Computed values

HSE03 gives a (11-20)-oriented C2Si surface in No. 156 (film 8.8 angstroms in thickness) a calculated direct gap E_g,dir of 0.535 eV.
optB88-vdW predicts that a sheet of Nb2O5 in P21/m (2 layers) has a cleavage energy E_cl of 0.65 J m-2.
DFT-r2SCAN predicts that a silver substitutional on lithium (site 1 of 2) in Li-Cu-Al compound Li6CuAl in No. 187 (doped with 8.33% silver) (remark: doubtful) has a unit-cell parameter c of 4.609 angstrom.
DFT-PBEsol gives the (010) surface of wolframite InTaO4 in P2/c (17.4 Å film) an EA of 3.90 eV.
SevenNet-l3i5 (machine-learned potential) gives CoPtSi4 in R-3m a formation energy per atom of -0.49 eV atom⁻¹.
DFT-PBEsol gives a neutral phosphorus self-interstitial in ordered In0.4Ga0.2Al0.4P in No. 119 (30-atom supercell, elemental reference states) a formation enthalpy of 2.84 eV.
DFT-r2SCAN gives ZnGeO3 in No. 15 (remark: doubtful: it includes the strain energy of another functional's geometry) a formation energy per atom of -1.74 eV atom⁻¹.
DFT (LDA) gives ordered Al0.6Ga0.4P in No. 119 an atomic volume of 19.9 Å^3/atom.
PET-MAD-S 1.6 (machine-learned potential) predicts that ordered ZnSn0.5Si0.25Ge0.25N2 in No. 1 has a polycrystalline transverse sound velocity of 3.781 km s⁻¹ and an elastic Debye temperature θ_D of 546.3 K.
SevenNet-0+D3(BJ) (machine-learned potential) predicts that NaSr3SbO6 in No. 167 has an atomic volume of 14.6 Å^3/atom.
DFT-HSE06 predicts that a (10-10)-oriented ordered Mg0.5Zn0.5Se surface in No. 186 (film 7.2 angstroms in thickness) has a calculated direct gap E_g,dir of 2.891 eV.
DFT-r2SCAN gives In2Al2N3P in No. 25 a near-Fermi-level density of states (DOS, window half-width ≈ 0.4 eV) of 0.060 states/eV per atom.
DFT-PBE predicts that the Co-Ni-Cu-Pd compound Co2Ni2Cu3Pd in No. 25 has a crystallographic density D_x of 9.289 g/cm^3, a nearest-neighbor distance averaged over all atoms of 2.496 angstrom, a unit-cell parameter a of 2.579 angstrom, a b of 3.559 angstrom, a unit-cell parameter c of 10.37 angstrom and an average distance from Cu to its 12 nearest neighbors of 2.560 angstrom.
DFT-PBEsol predicts that a (001) slab of BaNi2As2 (barium nickel arsenide) in No. 12 (film 3.9 angstroms in thickness) has a nearest-neighbor distance averaged over all atoms of 2.430 angstrom, a separation of the film's two opposite outermost atomic planes of 2.832 angstrom and a shortest interatomic distance of 2.262 angstrom.
PET-OMat-S (machine-learned potential) predicts that CoOs5 in R32 has an atomic volume of 13.8 Å^3/atom.
DFT-PBE predicts that S substituting for I in CsCl-type RbI in Pm-3m (1 in 16) has a substitution energy of 2.75 eV.
AM05 gives a (11-20)-oriented ordered Cd0.5Zn0.5S surface in No. 156 (film 4.0 angstroms in thickness) (remark: doubtful: it includes the strain energy of another functional's geometry) an E_surf of 0.31 J m-2.
RPBE predicts that the (010) surface of Ta6CN5 in Amm2 (13.7 Å film) (remark: doubtful: it includes the strain energy of another functional's geometry) has an E_surf of 3.07 J m-2.
DFT-PBE predicts that the (11-20) surface of BeTiB in P-6m2 (8.2 Å film) has a nearest-neighbor distance averaged over all atoms of 2.012 angstrom, a separation of the film's two opposite outermost atomic planes of 6.711 angstrom and a shortest interatomic distance of 1.814 angstrom.
DFT-r2SCAN predicts that ordered AlP0.75As0.25 in No. 8 has a unit-cell parameter a of 12.95 angstrom, a b of 3.905 angstrom and a unit-cell parameter c of 6.763 angstrom.
DFT-PBEsol gives a (010) slab of GaAlSe3 (gallium aluminum selenide) in No. 9 (film 13.7 angstroms in thickness) (remark: doubtful: it includes the strain energy of another functional's geometry) an E_surf of 0.39 J m-2.
MACE-MPA-0 (machine-learned potential) predicts that HfTiN (hafnium titanium nitride) in No. 65 has a B_0 of 210 GPa.
HSE06@PBE predicts that a sheet of monoclinic InSe in C2/m (4 layers) has an IP of 5.78 eV.
DFT-PBEsol gives Pt substituting for Ni in L10 NiFe in P4/mmm (under +0.75% of biaxial strain in the (001) plane, 25% Pt) a unit-cell parameter a of 2.502 angstrom, a unit-cell parameter c of 3.648 angstrom, an average of the 12 shortest interatomic distances from the doping site of 2.528 angstrom and a change in cell volume per atom of 4.710 %.
PET-OMAD-S (machine-learned potential) gives Y substituting for Ga in alpha-Ga2O3 in R-3c (1 in 16) a substitution energy of -3.28 eV.
rSCAN gives Pt substituting for Ir in Mo3Ir in Pm-3n (25% Pt) a near-Fermi-level density of states (DOS, window half-width ≈ 0.4 eV) of 1.050 states/eV per atom.
DFT-PBE gives Ag2ReTcO8 (silver rhenium technetium oxide) in No. 82 a B_0 of 29 GPa.
DFT-r2SCAN predicts that neutral copper in an interstitial position in Se in No. 152 (27-atom supercell, elemental reference states) (remark: doubtful: it includes the strain energy of another functional's geometry) has a formation enthalpy of 1.68 eV.
DFT-PBE gives a (001)-oriented anatase HfO2 surface in No. 141 (film 5.2 angstroms in thickness) an IP of 5.86 eV.
DFT-r2SCAN gives GeSi4C in No. 44 a near-Fermi-level density of states (DOS, window half-width ≈ 0.2 eV) of 0.024 states/eV per atom.
rev-vdW-DF2 gives TiMoS2Te2 in No. 156 a unit-cell parameter a of 3.430 angstrom and a unit-cell parameter c of 13.06 angstrom.
DFT-PBEsol predicts that a (11-20) slab of InGaAlN3 (indium gallium aluminum nitride) in No. 156 (film 8.1 angstroms in thickness) has an EA of 4.35 eV.